Calculated properties

* Ru2ZnAl3 (P4/mmm): DFT-r2SCAN n(Ru 4d) per atom summed over filled states 7.7, centroid of the occupied Ru 4d PDOS (EF = 0) -2.47 eV, n(Zn 3d) per atom summed over filled states 9.9, centroid of the occupied Zn 3d PDOS (EF = 0) -7.99 eV, n(Al 3p) per atom summed over filled states 2.2, centroid of the occupied Al 3p PDOS (EF = 0) -4.13 eV